* Te2Y6Zn (P-62m, #189), selenium substitutional on tellurium (Se_Te), 1 in 6: DFT (PBEsol) substitution energy E_sub -0.18 eV
* A7 Sb, substitutional iron (Fe_Sb), 1 in 32: r2SCAN+rVV10 substitution energy E_sub 2.47 eV
* Ba3BiO (R-3m, #166), antimony substitutional on bismuth (Sb_Bi), 1 in 7: r2SCAN+D4 substitution energy E_sub -0.28 eV
* PtS4Se4Sn3 (P3m1, #156), gallium substitutional on tin (Ga_Sn) (site 1 of 3), 1 in 9: PET-MAD-S 1.6 (machine-learned potential) (remark: doubtful: it includes the strain energy of another functional's geometry) substitution energy E_sub 0.39 eV
* Al5LaNi2 (Immm, #71), zinc substitutional on nickel (Zn_Ni), 1 in 8: MACE-MPA-0 (machine-learned potential) substitution energy E_sub 1.40 eV
* ilmenite-type ZnGeO3 (R-3), Bi substituting for Zn, 1 in 8: r2SCAN+rVV10 substitution energy E_sub 4.49 eV
* Al2Ni3PdZr2 (P3m1, #156), germanium substitutional on aluminum (Ge_Al) (next to 3 Ni and 3 Pd), 1 in 8: DFT (PBEsol) substitution energy E_sub -0.05 eV
* Be3CdTe6Zn2 (P3m1, #156), chlorine substitutional on tellurium (Cl_Te) (site 2 of 6), 1 in 24: PET-OMat-S (machine-learned potential) substitution energy E_sub -0.05 eV
* CdHg3Te4 (R3m), In substituting for Hg (site 2 of 3), 1 in 12: BEEF-vdW (remark: doubtful: it includes the strain energy of another functional's geometry) substitution energy E_sub -0.42 eV
* alpha-Ga2O3 (R-3c), Ge substituting for O, 1 in 24: DFT (r2SCAN) substitution energy E_sub 8.64 eV
* In3La3RhSi2 (P31m, #157), aluminum substitutional on indium (Al_In), 1 in 9: DFT (PBEsol) substitution energy E_sub -0.09 eV
* C5Ta4V (I4/mmm, #139), phosphorus substitutional on carbon (P_C) (next to 6 Ta), 1 in 25: DFT (r2SCAN) (remark: doubtful: the cells may differ in a second way, such as a distortion that only some of them made, so their differences needn't come from the stated change) substitution energy E_sub 2.24 eV
* Ag4AlZn2 (Cmmm, #65), tin substitutional on aluminum (Sn_Al), 1 in 4: hybrid DFT (HSE06) (remark: doubtful) substitution energy E_sub 0.25 eV
* Ta4Te10W (Cm, #8), bismuth substitutional on tellurium (Bi_Te) (site 5 of 10), 1 in 30: r2SCAN+rVV10 substitution energy E_sub 1.58 eV
* ordered Cd0.25Zn0.75Te (R3m, #160), gallium substitutional on cadmium (Ga_Cd), 1 in 4: SevenNet-l3i5+D3(BJ) (machine-learned potential) substitution energy E_sub -0.07 eV
* Cd3STe2 (P1, #1), antimony substitutional on tellurium (Sb_Te) (site 2 of 4), 1 in 8: hybrid DFT (HSE06) (remark: doubtful: it includes the strain energy of another functional's geometry) substitution energy E_sub 1.95 eV
* AgCu2PS4 (Pmn2_1, #31), antimony substitutional on phosphorus (Sb_P), 1 in 4: DFT (PBEsol) substitution energy E_sub 0.92 eV
* Nb3S4 (P63/m), Gd substituting for Nb, 1 in 12: hybrid DFT (HSE06) substitution energy E_sub -0.90 eV
* double perovskite La2NaO6Ru, rhenium substitutional on ruthenium (Re_Ru), 1 in 4: MS0 (remark: not the ground state; doubtful: it includes the strain energy of another functional's geometry) substitution energy E_sub -1.32 eV
* ordered Cu2Te0.5Se2.5 (Pmmn, #59), arsenic substitutional on selenium (As_Se) (next to 4 Cu), 1 in 20: DFT (r2SCAN) substitution energy E_sub 0.83 eV
* NiRu2Sc3 (P4/mmm, #123), manganese substitutional on nickel (Mn_Ni), 1 in 4: DFT (r2SCAN) substitution energy E_sub 0.82 eV
* CaCuSb (P6_3/mmc, #194), strontium substitutional on calcium (Sr_Ca), 1 in 8: DFT-LDA substitution energy E_sub -0.01 eV
* monoclinic Y2O3 (C2/m), Ge substituting for O (site 3 of 5), 1 in 27: r2SCAN+D3(BJ)-ATM substitution energy E_sub 10.17 eV
* Hg2PCl2 (C2/m), Ag substituting for Hg (next to 1 Cl and 1 P), 1 in 12: PET-OMat-S (machine-learned potential) substitution energy E_sub 0.55 eV